The neutral Hf self-interstitial (Hfᵢ) in Sc₁₄HfTi [Amm2] (32-atom simulation cell, with respect to the elemental phases) was studied in BEEF-vdW, where its formation enthalpy equals 2.3 eV.
Within HSE, a neutral Hf vacancy (VHf) (6-fold site) in Hf₅AlSn₂ [C2/c] (32-atom simulation cell, with respect to the elemental phases) (remark: doubtful: it includes the strain energy of another functional's geometry) is found to have a formation enthalpy of 2.0 eV.
The neutral Bi self-interstitial (Biᵢ) in LiSrBi [Pnma] (24-atom simulation cell, with respect to the elemental phases) was studied in MACE-MPA-0+D3(BJ) (machine-learned potential), where its formation enthalpy equals 2.4 eV.
Neutral H at an interstitial site (Hᵢ) in Ti₂Ta₂CoAl₇ [Imm2] (24-atom simulation cell, with respect to the elemental phases) was studied in GGA-PBEsol, where its formation enthalpy equals -0.1 eV.
A neutral Xe interstitial in Ac3O4I [P4/mmm] (32-atom cell, from the pure elements) was studied in r2SCAN+D3(BJ), where its formation enthalpy equals 4.4 eV.
Within PET-OMat-S (machine-learned potential), neutral Ti on the Ta site (TiTa) (site 2 of 2) in Ta₃Nb₂TiC₆ [P1̄] (24-atom simulation cell, with respect to the elemental phases) is found to have a formation enthalpy of -0.6 eV.
A neutral O vacancy (VO) in Ti₆Al₂O [Fm3̄m] (36-atom simulation cell, with respect to the elemental phases) was studied in LDA (remark: doubtful: it includes the strain energy of another functional's geometry), where its formation enthalpy equals 6.7 eV.
A neutral Zr vacancy (VZr) (next to 3 Al, 12 Ni and 1 Zr) in Zr₃Ni₈Al [Cm] (36-atom simulation cell, with respect to the elemental phases) was studied in SevenNet-l3i5 (machine-learned potential), where its formation enthalpy equals 1.8 eV.
Within r2SCAN+D3(BJ)-ATM, neutral Cu at an interstitial site (Cuᵢ) in HgZn₇S₄Te₄ [P3m1] (48-atom simulation cell, with respect to the elemental phases) is found to have a formation enthalpy of 1.2 eV.
A neutral Cd vacancy (VCd) (site 2 of 2) in Cd₂SnGeAs₄ [I4̄] (32-atom simulation cell, with respect to the elemental phases) was studied in PET-OMat-S (machine-learned potential), where its formation enthalpy equals 1.7 eV.
Within r2SCAN+D3(BJ)+SOC, neutral Pd on the Ag site (PdAg) in CaPd₂Ag₄ [I4/mmm] (28-atom simulation cell, with respect to the elemental phases) (remark: doubtful: it includes the strain energy of another functional's geometry) is found to have a formation enthalpy of -0.3 eV.
A neutral Te vacancy (site 3 of 6) in SnGe7Te8 [Pm] (32-atom cell, from the pure elements) was studied in HSE (remark: doubtful: it includes the strain energy of another functional's geometry), where its formation enthalpy equals 2.1 eV.